DFT results

Bi2 Cl1 Gd1 O4 (P4/mmm) was studied in r²SCAN, where its field gradient Vzz (Cl) equals 0.19 ×10²¹ V/m², its field gradient's asymmetry (Cl) equals 0.00, its quadrupole coupling size (Cl) equals 0.375 MHz and its highest NQR line (Cl) equals 0.188 MHz. Within r²SCAN, Co6 Ge1 Y12 (Im-3) is found to have a field gradient Vzz (Y) of -5.10 ×10²¹ V/m², a field gradient's asymmetry (Y) of 0.16, a field gradient Vzz (Co) of 6.21 ×10²¹ V/m², a field gradient's asymmetry (Co) of 0.80, a quadrupole coupling size (Co) of 63.0 MHz and a highest NQR line (Co) of 12.6 MHz. Within r²SCAN, Au5 Mg1 (C2/m) is found to have a field gradient Vzz (Mg) of -0.31 ×10²¹ V/m², a field gradient's asymmetry (Mg) of 0.64, a quadrupole coupling size (Mg) of 1.47 MHz and a highest NQR line (Mg) of 0.412 MHz. Au5 Bi1 Ca6 (Cmmm) was studied in r²SCAN, where its field gradient Vzz (Bi) equals -8.05 ×10²¹ V/m², its field gradient's asymmetry (Bi) equals 0.50, its quadrupole coupling size (Bi) equals 82.2 MHz and its highest NQR line (Bi) equals 13.4 MHz. Bi1 Ga1 In14 (P4/mmm) was studied in r²SCAN, where its field gradient Vzz (Bi) equals -8.72 ×10²¹ V/m², its field gradient's asymmetry (Bi) equals 0.00, its quadrupole coupling size (Bi) equals 88.9 MHz and its highest NQR line (Bi) equals 14.8 MHz. Within r²SCAN, Al1 Ca4 Sn3 (Pmm2) is found to have a field gradient Vzz (Al) of 0.86 ×10²¹ V/m², a field gradient's asymmetry (Al) of 0.95, a quadrupole coupling size (Al) of 3.05 MHz and a highest NQR line (Al) of 0.812 MHz. O8 Rh1 Sr1 V2 (P-3m1) was studied in r²SCAN, where its field gradient Vzz (Sr) equals -10.5 ×10²¹ V/m², its field gradient's asymmetry (Sr) equals 0.00, its quadrupole coupling size (Sr) equals 77.4 MHz, its highest NQR line (Sr) equals 12.9 MHz, its field gradient Vzz (Rh) equals -6.82 ×10²¹ V/m² and its field gradient's asymmetry (Rh) equals 0.00. C10H13AgO2S2 (P-1) was studied in r2SCAN+rVV10, where its field gradient Vzz (Ag) equals -6.34 ×10²¹ V/m² and its field gradient's asymmetry (Ag) equals 0.81. Within r2SCAN+rVV10, FrPd2Sb (Pmmn) is found to have a field gradient Vzz (Sb) of -4.60 ×10²¹ V/m², a field gradient's asymmetry (Sb) of 0.91, a quadrupole coupling size (Sb) of 60.4 MHz and a highest NQR line (Sb) of 16.2 MHz. Within r²SCAN, Ag2 Fe1 Pd8 (C2/m) is found to have a field gradient Vzz (Fe) of 1.07 ×10²¹ V/m², a field gradient's asymmetry (Fe) of 0.87, a field gradient Vzz (Ag) of -0.99 ×10²¹ V/m² and a field gradient's asymmetry (Ag) of 0.35. Within r2SCAN+rVV10, Ba3 Ge1 O1 (I4/mcm) is found to have a field gradient Vzz (Ge) of -2.54 ×10²¹ V/m², a field gradient's asymmetry (Ge) of 0.00, a quadrupole coupling size (Ge) of 12.1 MHz, a highest NQR line (Ge) of 2.01 MHz, a field gradient Vzz (O) of -0.67 ×10²¹ V/m² and a field gradient's asymmetry (O) of 0.00. Within r²SCAN, Ag1 Ba1 In2 Sn1 (I4mm) is found to have a field gradient Vzz (In) of -8.81 ×10²¹ V/m², a field gradient's asymmetry (In) of 0.61, a quadrupole coupling size (In) of 165 MHz, a highest NQR line (In) of 26.6 MHz, a field gradient Vzz (Sn) of -3.75 ×10²¹ V/m² and a field gradient's asymmetry (Sn) of 0.00. In3 Sn1 (C2/m) was studied in r²SCAN, where its field gradient Vzz (Sn) equals 3.05 ×10²¹ V/m² and its field gradient's asymmetry (Sn) equals 0.22. La2 P1 Pd2 Pt6 (Amm2) was studied in r²SCAN, where its field gradient Vzz (La) equals 6.55 ×10²¹ V/m², its field gradient's asymmetry (La) equals 0.04, its quadrupole coupling size (La) equals 32.6 MHz, its highest NQR line (La) equals 6.99 MHz, its field gradient Vzz (P) equals 2.19 ×10²¹ V/m² and its field gradient's asymmetry (P) equals 0.10. Within r2SCAN+U, As1 Cr1 Ga1 O6 (P42nm) is found to have a field gradient Vzz (Ga) of 1.80 ×10²¹ V/m², a field gradient's asymmetry (Ga) of 0.38, a quadrupole coupling size (Ga) of 7.44 MHz, a highest NQR line (Ga) of 3.81 MHz, a field gradient Vzz (Cr) of -9.75 ×10²¹ V/m² and a field gradient's asymmetry (Cr) of 0.18. Within r²SCAN, YbTa2B6 (P6/mmm) is found to have a field gradient Vzz (Ta) of 4.49 ×10²¹ V/m², a field gradient's asymmetry (Ta) of 0.00, a quadrupole coupling size (Ta) of 344 MHz and a highest NQR line (Ta) of 73.8 MHz. Within r²SCAN, Ga3 Ge2 Ir1 Sc1 Y2 (Amm2) is found to have a field gradient Vzz (Y) of 2.69 ×10²¹ V/m², a field gradient's asymmetry (Y) of 0.38, a field gradient Vzz (Sc) of 1.35 ×10²¹ V/m², a field gradient's asymmetry (Sc) of 0.44, a quadrupole coupling size (Sc) of 7.18 MHz and a highest NQR line (Sc) of 1.51 MHz. Within r2SCAN+U, YCr2O6 (P-31m) is found to have a field gradient Vzz (O) of -1.05 ×10²¹ V/m², a field gradient's asymmetry (O) of 0.04, a quadrupole coupling size (O) of 0.653 MHz and a highest NQR line (O) of 0.196 MHz. Within r2SCAN+rVV10, BaCa5Te6 (C2/m) is found to have a field gradient Vzz (Ba) of 0.54 ×10²¹ V/m², a field gradient's asymmetry (Ba) of 0.81, a quadrupole coupling size (Ba) of 3.05 MHz and a highest NQR line (Ba) of 1.69 MHz. Within r2SCAN+U, CaBi4Cu3O12 (Im-3) is found to have a field gradient Vzz (Ca) of 0.00 ×10²¹ V/m², a field gradient Vzz (Bi) of -2.81 ×10²¹ V/m², a field gradient's asymmetry (Bi) of 0.00, a quadrupole coupling size (Bi) of 28.7 MHz, a highest NQR line (Bi) of 4.78 MHz and a field gradient Vzz (Cu) of -6.58 ×10²¹ V/m². Within r²SCAN, VNiPd4 (C2/m) is found to have a field gradient Vzz (V) of -1.50 ×10²¹ V/m², a field gradient's asymmetry (V) of 0.72, a quadrupole coupling size (V) of 1.89 MHz, a highest NQR line (V) of 0.383 MHz, a field gradient Vzz (Ni) of -2.35 ×10²¹ V/m² and a field gradient's asymmetry (Ni) of 0.02. B8 Fe3 Ta7 (P6/mmm) was studied in r²SCAN, where its field gradient Vzz (Fe) equals 0.84 ×10²¹ V/m² and its field gradient's asymmetry (Fe) equals 0.66. Within r²SCAN, HfTi2NiPd3As4 (Pm) is found to have a field gradient Vzz (Hf) of -12.7 ×10²¹ V/m², a field gradient's asymmetry (Hf) of 0.07, a quadrupole coupling size (Hf) of 1034 MHz, a highest NQR line (Hf) of 221 MHz, a field gradient Vzz (Ni) of -2.42 ×10²¹ V/m² and a field gradient's asymmetry (Ni) of 0.68. Within r2SCAN+rVV10, NaAc2InTe4 (P2/m) is found to have a field gradient Vzz (Na) of 0.035 ×10²¹ V/m², a field gradient's asymmetry (Na) of 0.53, a quadrupole coupling size (Na) of 0.087 MHz, a highest NQR line (Na) of 0.045 MHz, a field gradient Vzz (In) of 0.099 ×10²¹ V/m² and a field gradient's asymmetry (In) of 0.24. Al1 Cu2 Rh1 Sc4 (R-3m) was studied in r²SCAN, where its field gradient Vzz (Rh) equals 1.07 ×10²¹ V/m², its field gradient's asymmetry (Rh) equals 0.00, its field gradient Vzz (Cu) equals 0.26 ×10²¹ V/m², its field gradient's asymmetry (Cu) equals 0.00, its quadrupole coupling size (Cu) equals 1.37 MHz and its highest NQR line (Cu) equals 0.687 MHz. Within r2SCAN+rVV10, C6H14N2O10 (P-1) is found to have a field gradient Vzz (N) of -3.35 ×10²¹ V/m², a field gradient's asymmetry (N) of 0.07, a quadrupole coupling size (N) of 1.66 MHz and a highest NQR line (N) of 1.27 MHz. Within r2SCAN+U, Co1 O4 Rb3 (Imm2) is found to have a field gradient Vzz (Co) of -1.87 ×10²¹ V/m², a field gradient's asymmetry (Co) of 0.51, a quadrupole coupling size (Co) of 19.0 MHz and a highest NQR line (Co) of 3.95 MHz. Within r²SCAN, Ca1 P2 Pd2 Sr1 (P-3m1) is found to have a field gradient Vzz (Sr) of -3.17 ×10²¹ V/m², a field gradient's asymmetry (Sr) of 0.00, a quadrupole coupling size (Sr) of 23.3 MHz, a highest NQR line (Sr) of 3.89 MHz, a field gradient Vzz (Ca) of -0.78 ×10²¹ V/m² and a field gradient's asymmetry (Ca) of 0.00. Ba1 Cu1 Sr2 (Cmcm) was studied in r2SCAN+rVV10, where its field gradient Vzz (Ba) equals -5.81 ×10²¹ V/m², its field gradient's asymmetry (Ba) equals 0.07, its quadrupole coupling size (Ba) equals 33.2 MHz, its highest NQR line (Ba) equals 16.6 MHz, its field gradient Vzz (Sr) equals 1.12 ×10²¹ V/m² and its field gradient's asymmetry (Sr) equals 0.97. Se4 Ta1 (P4/mcc) was studied in r²SCAN, where its field gradient Vzz (Ta) equals -6.54 ×10²¹ V/m², its field gradient's asymmetry (Ta) equals 0.00, its quadrupole coupling size (Ta) equals 501 MHz, its highest NQR line (Ta) equals 107 MHz, its field gradient Vzz (Se) equals 37.1 ×10²¹ V/m² and its field gradient's asymmetry (Se) equals 0.17. Within r²SCAN, SrCuMnS3 (P21/m) is found to have a field gradient Vzz (Sr) of 1.01 ×10²¹ V/m², a field gradient's asymmetry (Sr) of 0.16, a quadrupole coupling size (Sr) of 7.45 MHz, a highest NQR line (Sr) of 1.24 MHz, a field gradient Vzz (Cu) of 1.63 ×10²¹ V/m² and a field gradient's asymmetry (Cu) of 0.28. B2 Ge1 Ta4 W1 (I4/mcm) was studied in r²SCAN, where its field gradient Vzz (Ge) equals 7.86 ×10²¹ V/m², its field gradient's asymmetry (Ge) equals 0.00, its quadrupole coupling size (Ge) equals 37.3 MHz, its highest NQR line (Ge) equals 6.21 MHz, its field gradient Vzz (B) equals 0.71 ×10²¹ V/m² and its field gradient's asymmetry (B) equals 0.06.